{"compound": "elementary step SiI3OCH(CH3)2* → SiI2OCH(CH3)2* + I* over the silicon-terminated (021) facet of C49-phase TiSi2 (axis convention a < c < b)", "method": "RPBE//rev-vdW-DF2", "apparent activation barrier, referenced to the gas-phase reactant [eV]": 0.52}
{"compound": "the reaction SiCl2I* → SiClI* + Cl* on Si-terminated tetragonal WSi2(112)", "method": "harmonic transition-state theory on optB88-vdW//rev-vdW-DF2", "remark": "the same calculation in rev-vdW-DF2 missed its lab check on barriers; the saddle has no imaginary mode on a rigid slab", "base-10 logarithm of the forward reaction rate constant in s⁻¹ at 200 °C": 10.1, "base-10 logarithm of the forward reaction rate constant in s⁻¹ at 300 °C": 10.5, "base-10 logarithm of the forward reaction rate constant in s⁻¹ at 400 °C": 10.8, "base-10 logarithm of the per-site reverse rate constant in s⁻¹ at 300 °C and unit coverages": 7.1}
{"compound": "gaseous MoHF3", "system": "name: trifluorohydridomolybdenum", "method": "PBE0-D3(BJ)//ωB97X-D3(BJ)", "remark": "the singlet is spin-contaminated, so the true gap is probably about twice this", "E(singlet) − E(triplet) [eV]": 0.42}
{"compound": "interstitial O near the interface of amorphous HfO2 on amorphous In3GaZn2O8", "system": "5.8 Å into the amorphous In3GaZn2O8 from interface 2, bonded to 1 O at charge +2, bonded to 1 Ga + 2 In + 1 Zn at charge -2", "method": "DFT-r2SCAN", "remark": "one site in one model; the glass itself may hold the carrier; the defect moves or rebonds away from this site; not converged with the cell's size; the same calculation in HSE06 missed its lab check", "E(0/-2) − EV, with EV of amorphous In3GaZn2O8 [eV]": 0.69}
{"compound": "a shorted capacitor of polar (Pca21) Hf0.5Zr0.5O2 (001) between Mo(110) electrodes", "system": "8 cation planes thick, ordered alloy, bcc Mo strained to fit the film, abrupt single-domain model, polarization counted from cubic fluorite, with La in place of all the outermost cations and 1/2 O removed for each outermost cation at its top interface, polarized toward the top interface", "method": "PBEsol with a finer k-mesh on r2SCAN+rVV10 geometries", "remark": "the same calculation in HSE06 missed its lab check", "n-type SBH (polarization away from the interface) [eV]": 1.36, "electron Schottky barrier height with polarization pointing toward the interface [eV]": 1.30, "hole Schottky barrier height with polarization pointing away from the interface [eV]": 2.66, "φBp at the interface where P points from the film into the electrode [eV]": 2.72}
{"compound": "Si(110) surface with H termination", "system": "reaction SiHCl(g) + H* → SiH2Cl* (insertion in a surface bond) at a surface Si atom, periodic surface cell, 1.25 nm²", "method": "transition-state theory on ωB97M-V//r2SCAN+rVV10", "remark": "not checked against measurements", "log10 of the gas-surface reaction rate in s⁻¹ per free site at a reactant gas pressure of 1 Torr and 400 °C": 3.1, "log10 of the gas-surface reaction rate in s⁻¹ per free site at a reactant gas pressure of 1 Torr and 600 °C": 2.8, "log10 of the gas-surface reaction rate in s⁻¹ per free site at a reactant gas pressure of 1 Torr and 800 °C": 2.7, "log10 of the gas-surface reaction rate in s⁻¹ per free site at a reactant gas pressure of 1 Torr and 1000 °C": 2.6, "log10 of the rate constant in s⁻¹ from the adsorbed state at 400 °C": 10.5, "log10 of the rate constant in s⁻¹ from the adsorbed state at 600 °C": 11.0}
{"compound": "Cl2 on clean Al(111)", "system": "coverage 0.91 per nm², reacted: split into 2 × Cl (on Al), 1 Cl-Cl bond opened", "method": "vdW-DF2", "remark": "the same calculation in r2SCAN+rVV10 missed its lab check", "E_ads for reactive adsorption from the gas phase (negative if exothermic) [eV]": -4.66}
{"compound": "Al(C2H5) adsorbed on Al-terminated Al3Ti(110)", "method": "rev-vdW-DF2", "shortest Al-Ti distance (adsorbate Al, surface Ti) [Å]": 2.57, "d_min(Al_ads-Al_surf) [Å]": 2.91, "d(Al–C) in the adsorbate [Å]": 1.98, "d(C–H) in the adsorbate [Å]": 1.10, "C–C bond distance in the adsorbate [Å]": 1.54}
{"compound": "2H-MoS2:P (P63/mmc, [P] = 7.7×10²⁰ cm⁻³, 2.08% of S sites)", "system": "bulk layered structure, periodically repeated neutral impurities, r2SCAN+rVV10 lattice of the pure host, spin-orbit coupling not included", "method": "TASK on r2SCAN+rVV10 geometries", "remark": "the same calculation in HSE06 missed its lab check", "rigid-band optical effective mass of the undoped host along the c axis at the same hole density [m0]": 1.02, "rigid-band in-plane (⊥ c) optical effective mass of the undoped host at the same hole density [m0]": 0.748}
{"compound": "Rh", "space_group": "Fm-3m", "system": "I trapped at a vacancy, I next to 12 Rh", "method": "DFT-r2SCAN", "remark": "rough, from a coarse k-mesh", "relaxation volume [Å³]": 7.8}
{"compound": "amorphous indium gallium zinc oxide with an atomic ratio of In:Ga:Zn = 5:1:6", "system": "random O atom, defectless", "method": "r2SCAN with half a core hole", "remark": "such values missed their lab check; a learned potential made the glass", "O K-edge XAS leading-edge position at a cross section of 0.25 Mb, averaged across 32 absorbing sites, with 1 eV broadening and energies calibrated to the measured ZnO peak [eV]": 531.58, "O K-edge XAS leading-edge position at a cross section of 0.25 Mb, minimum over 32 absorbing sites, with 1 eV broadening and energies calibrated to the measured ZnO peak [eV]": 530.87, "onset energy E_onset of the O K absorption edge at 0.25 Mb (largest of 32 site values, 1 eV broadening, calibrated against the measured ZnO peak) [eV]": 532.51, "site-to-site variation in the oxygen K-edge onset (1σ, 32 sites) [eV]": 0.42, "mean O K-edge absorption threshold energy over the 5 sites coordinated to 2 In and 2 Zn (defined at 0.25 Mb, 1 eV broadening, energy axis calibrated on the measured ZnO peak) [eV]": 531.20, "mean O K-edge absorption threshold energy over the 5 sites coordinated to 3 In and 1 Zn (defined at 0.25 Mb, 1 eV broadening, energy axis calibrated on the measured ZnO peak) [eV]": 531.42}
{"compound": "an extra La atom in amorphous SiOCN with 11% H", "system": "charge +3, mean over cells' lowest sites", "method": "DFT-r2SCAN", "remark": "this method missed its lab check; the glass is a bond-switching model", "dNN of La [Å]": 2.53}
{"compound": "gas-phase electron-impact dissociative ionization CHFBr + e⁻ → F⁺ + CHBr + 2e⁻", "method": "CCSD(T)//ωB97X-D3(BJ)", "remark": "not checked against measurements; a ground state's spin is unsure; spin-contaminated", "0 K thermochemical threshold energy [eV]": 22.09}
{"compound": "gas-phase reaction Ge(OEt)4 + HF → GeF(OEt)3 + EtOH", "method": "transition-state theory on CCSD(T)//PBE0-D3(BJ)", "remark": "not checked against measurements; the barrier from the reactants' complex may be much higher", "log10 k_eff (s⁻¹) per molecule at 100 Pa co-reactant pressure and 200 °C": -1.0, "log10 k_eff (s⁻¹) per molecule at 100 Pa co-reactant pressure and 300 °C": -0.4, "log10 k_eff (s⁻¹) per molecule at 100 Pa co-reactant pressure and 400 °C": 0.1}
{"compound": "monoclinic HfO2", "space_group": "P21/c", "system": "interstitial F next to interstitial H, charge 0", "method": "DFT-r2SCAN", "Bader charge on a single O atom at 0.7 Å from the defect centre [e]": -1.34, "Bader charge on a single Hf atom at 1.9 Å from the defect centre [e]": 2.68, "Bader charge on a single Hf atom at 2.0 Å from the defect centre [e]": 2.67, "Bader charge on a single O atom at 2.3 Å from the defect centre [e]": -1.35, "Bader charge on a single Hf atom at 2.4 Å from the defect centre [e]": 2.63, "q_Bader(O) for one atom 2.9 Å from the defect center (lower of 2 distinct values at this distance) [e]": -1.35}
{"compound": "metal-ferroelectric-metal stack of (001)-oriented P4mm BaTiO3 and Pd(001) electrodes at zero bias", "system": "16 cation planes thick, ending in TiO2 below and BaO above, fcc Pd strained to fit the film, abrupt single-domain model, polarized toward the top interface, reached by spontaneous reversal from the opposite polarity, at the interface that the polarization points away from", "method": "r2SCAN+rVV10", "remark": "not checked against measurements", "interface distance d from the film's terminal cations to the electrode's first atomic layer [Å]": 2.22, "rumpling of the electrode's first atomic plane [Å]": 0.00, "net Bader charge on the half of the electrode adjacent to the interface [e/nm²]": 0.81, "average net charge on the film's outermost oxygen atoms from Bader analysis [e]": -1.17, "largest outward offset of the film's O from its terminal cation layer [Å]": 0.11}
{"compound": "CH3CHCH2* dissociation to CH3CCH2* + H* on the TiN(100) surface exposing both N and Ti", "method": "optB88-vdW//rev-vdW-DF2", "remark": "the same calculation in rev-vdW-DF2 missed its lab check", "energy barrier for the surface reaction from the adsorbed initial state [eV]": 1.53, "apparent activation barrier, referenced to the gas-phase reactant [eV]": 0.90}
{"compound": "the gas-phase ion-pair formation e⁻ + W(tBu)Cl5 → W(tBu)Cl4⁺ + Cl⁻ + e⁻", "method": "PBE0-D3(BJ)//ωB97X-D3(BJ)", "remark": "not checked against measurements; a ground state's spin is unsure", "0 K thermochemical threshold energy [eV]": 6.23}
{"compound": "clean Al0.5Ga0.5N(10-10) surface", "system": "reaction NH3(g) → NH2* + H* (dissociative adsorption; NH2 goes to the Ga atom and H to the N atom) at two bonded surface atoms (bare Ga and bare N), periodic surface cell, 1.27 nm²", "method": "transition-state theory on RPBE//r2SCAN+rVV10", "remark": "r2SCAN+rVV10 missed its lab check on barriers; one random arrangement of the alloy; the adsorbed state is at another site", "log10 of the rate constant in s⁻¹ from the adsorbed state at 700 °C": 8.1, "log10 of the rate constant in s⁻¹ from the adsorbed state at 900 °C": 9.0, "log10 of the rate constant in s⁻¹ from the adsorbed state at 1100 °C": 9.6}
{"compound": "dried amorphous SiO2, with strained, exposed Si and 1.4 free OH per nm²", "system": "reaction Hf(NEtMe)4 → Hf(NEtMe)3* + NEtMe* (with further changes of bonds, opening one of the surface's Si-O bonds; Hf(NEtMe)4 = tetrakis(ethylmethylamido)hafnium), 1.45 nm² cell, gas at 10 Pa", "method": "transition-state theory on ωB97M-V//r2SCAN+rVV10", "remark": "r2SCAN+rVV10 missed its lab check on sticking probabilities; a higher saddle may lie on the way; an upper limit; no saddle was found; one patch of a glass that a learned potential made; the slab has a lower form", "log10 of the reaction probability per impingement at T = 250 °C": 0.0}
{"compound": "4H-SiC", "system": "substitutional Al on the C site, polytype 4H, h site of the C sublattice, defect charge -1", "method": "r2SCAN + T-matrix", "remark": "not checked against measurements; the defect's scattering is probably a little low; a weak resonance can come from the cell's size", "resonance frequency for phonon scattering [THz]": 6.0}
{"compound": "wurtzite CoO(0001) with 5.7 bridging OH per nm² (a model of cobalt's native oxide)", "system": "reaction O-H* + Hf(NMe2)4 → O-Hf(NMe2)3* + HNMe2 (Hf(NMe2)4 = tetrakis(dimethylamido)hafnium) at a full inhibitor layer of aniline (bound by aniline + OH* → C6H6N* + H2O; 3.6 per nm²), less one molecule per cell,, 1.40 nm² cell, gas at 10 Pa", "method": "transition-state theory on optB88-vdW//r2SCAN+rVV10", "remark": "not checked against measurements; other bonds change too; the reference layer relaxed to a lower form; this method nearly closes the oxide's gap; with estimated vibrations", "common logarithm of the net per-site reaction rate in s⁻¹ at 150 °C, competition from other reactions ignored": -2.2, "common logarithm of the net per-site reaction rate in s⁻¹ at 250 °C, competition from other reactions ignored": -2.8, "common logarithm of the net per-site reaction rate in s⁻¹ at 350 °C, competition from other reactions ignored": -3.2}
{"compound": "Ge-doped Σ7 (21-30)[0001] symmetric tilt grain boundary of hcp Ru", "system": "1 solute atom per 0.61 nm²", "method": "RPBE", "remark": "only its sign in r2SCAN was checked against measurements; the host has moments that may be an artifact", "free-surface minus interface segregation energy per solute atom (Rice-Wang, negative = embrittling), with the most stable site on either fracture surface [eV]": -1.16}
{"compound": "Si0.5Ge0.5(100)-(2×1) with its dimer atoms each bearing one Cl", "system": "etch step Cl2(g) → Cl (held as an anion, near the surface but with no covalent bond to it) + Cl (on the site's own Ge and its neighbour Si), with the surface's Ge-Si (the named bond) parted (the first reaction of Cl2 near the Ge-Si dimer bond of (*Si)2(*SiCl)GeCl), initial bond lengths at one Si site: Si–Cl 2.04 Å, Si–Ge 2.38, 2.39, 2.46 Å, cell area 1.22 nm²", "method": "transition-state theory on r2SCAN+rVV10", "remark": "this method missed its lab check on barriers; another bond may react more easily; one random arrangement of the alloy", "log10 of the rate of passing over the activation barrier in s⁻¹ per available site, gas reactant at 1 Torr, 25 °C": -3.9, "log10 of the rate of passing over the activation barrier in s⁻¹ per available site, gas reactant at 1 Torr, 250 °C": -1.2, "log10 of the rate of passing over the activation barrier in s⁻¹ per available site, gas reactant at 1 Torr, 600 °C": 0.4, "log10 of the rate constant (s⁻¹) from the adsorbed state at 25 °C": 2.8, "log10 of the rate constant (s⁻¹) from the adsorbed state at 250 °C": 6.7}